Simulation summary

Mg3CuO4 (#221), substitutional Ga on the Cu site, 1 in every 4 substituted
functional: GGA-PBEsol
near-Fermi-level density of states (DOS, window half-width ≈ 0.4 eV): 0.144 states/eV per atom

B2 AlCo
functional: GGA-PBE
remark: doubtful
near-Fermi-level density of states (DOS, window half-width ≈ 0.4 eV): 0.444 states/eV per atom
unscreened plasma energy averaged over polarisation directions: 3.921 eV
directionally averaged resistivity–mean free path product: 17.52 10⁻¹⁶ Ω m²

MnS2 (Pa-3), neutral S vacancy, 24-atom cell
functional: GGA-PBEsol
near-Fermi-level density of states (DOS, window half-width ≈ 0.4 eV): 0.785 states/eV per atom
spin polarization near EF: -72.92 %
net spin magnetisation per cell: 9.925 μ_B
maximum spin magnetic moment on a single atom: 1.581 μ_B

CoCuAl3 (#156)
functional: GGA-PBEsol
near-Fermi-level density of states (DOS, window half-width ≈ 0.4 eV): 0.318 states/eV per atom

LiAg3 (#221)
functional: optB88-vdW
near-Fermi-level density of states (DOS, window half-width ≈ 0.4 eV): 0.289 states/eV per atom

face-centered cubic elemental silver
functional: GGA-PBEsol
near-Fermi-level density of states (DOS, window half-width ≈ 0.4 eV): 0.290 states/eV per atom
Hill shear modulus: 41.94 GPa
VRH-averaged elastic modulus E: 112.8 GPa
elastic modulus C11: 151.5 GPa
elastic modulus C12: 105.6 GPa
elastic modulus C44: 62.73 GPa
lab value: shear modulus 30.3 GPa (fcc), Young's modulus 82.7 GPa (isotropic), C11 124 GPa (A1, single crystal, 298 K, adiabatic), C12 90.7 GPa (single crystal), C44 46.1 GPa (fcc, 298 K)

WGeSi (#38), neutral Si on the Ge site (next to 2 Ge, 3 Si and 5 W), 24 atoms per supercell
functional: GGA-PBEsol
near-Fermi-level density of states (DOS, window half-width ≈ 0.4 eV): 0.200 states/eV per atom

TaCuAl10 (P-1), neutral Al vacancy (next to 9 Al and 3 Cu), 36-atom cell
functional: r²SCAN
near-Fermi-level density of states (DOS, window half-width ≈ 0.4 eV): 0.369 states/eV per atom